| compound | method | remark | result |
|---|---|---|---|
| reaction [RuF₃(H₂O)₃](aq) ⇌ [RuF₃(OH)(H₂O)₂]⁻(aq) + H⁺(aq) | PBE0-D3(BJ)/SMD//B3LYP-D4 with 12 explicit outer waters | the same calculation in ωB97M-V/SMD missed its lab check; the method's mean absolute error on like measurements is 2.2 log units | pKa (25 °C) 5.1 |
| reaction IrBr₄(g) + e⁻ → IrBr₃⁻(g) + Br(g) | ωB97M-V//ωB97X-D3(BJ) | not checked against measurements; a ground state's spin is unsure | thermochemical onset at 0 K -1.89 eV |